Calculated properties

| compound | case | theory | remark | result |
|---|---|---|---|---|
| Ge→Sb substitution at the PtGe2(100)/Ge(001) junction interface | at a coverage of 1.55 × 10¹⁴ atoms cm⁻² | HSE06 | the Fermi level reaches a band edge; a lone dopant may differ; an idealized interface; the same calculation in r2SCAN failed its lab check | Schottky barrier height for electrons 0.63 eV; Schottky barrier height to p-type material, φBp 0.12 eV |
| O-terminated diamond(111)–ZrIr2 interface | - | r²SCAN with HSE06 band edges | this method failed its lab check | barrier height ΦBn 4.03 eV; barrier height ΦBp 1.27 eV |